* CaIn2Sb2 (R-3m, no. 166), start: HSE06: G0W0@HSE06 with spin-orbit coupling G₀W₀ margin of the topological class 0.34 eV, signed inversion gap at the G0W0 level (negative when bands are inverted) 0.34 eV, lasting inversion energy E_inv at the G_0W_0 level 0.34 eV
* ScZrMn3Co (Amm2, no. 38): r²SCAN largest atomic magnetic moment 3.22 μB, μ_0M 0.00 T, Fermi-level spin polarization magnitude 0.00 %, lowest energy among non-FM spin configurations, referenced to FM -84 meV per magnetic atom
* PtAlCrSe4 (P2/m, no. 10): r²SCAN+rVV10 E_f -0.73 eV per atom
* Ca3TiOS4 (P-1, no. 2): r²SCAN cell volume per atom 20.4 Å3/atom
* CoNi3Si2 (Pmn21, no. 31), double counting: fixed, bands: r2scan, kelvin: 600: r²SCAN+DMFT at 600 K with a fixed double counting, paramagnetic band gap of the paramagnetic state from DMFT 0.0 eV, mass enhancement m*/m from DFT+DMFT 1.29, coefficient of the T-linear electronic heat capacity per formula unit in DMFT 6.3 mJ/(mol K²), max. long-lived local moment m_z (DMFT, PM phase) 0.11 μB, highest DMFT-calculated instantaneous local moment along the quantization axis 1.32 μB
* BiRhRuO6 (P4mm, no. 99): r²SCAN+rVV10 total magnetic moment per atom 0.17 μB/atom
* ordered Rb0.5Li0.5NO3 (R-3, no. 148): r²SCAN total magnetic moment per atom 0.00 μB/atom
* TiPt3Sb5 (P21, no. 4): r²SCAN+rVV10 cell volume per atom 22.2 Å3/atom
* TaTcOsGe (F-43m, no. 216): r²SCAN+rVV10 cell volume per atom 14.8 Å3/atom
* ZnCo2HfO6 (R3, no. 146): r²SCAN+U E_f -2.01 eV per atom
* Nd2Fe2O3Se2 (I4/mmm, no. 139): r²SCAN (remark: 4f levels left out) calculated electronic band gap 0.60 eV
* HfNbMn3Ga (P63mc), (11-21) surface: r²SCAN surface formation energy 2.17 J m⁻²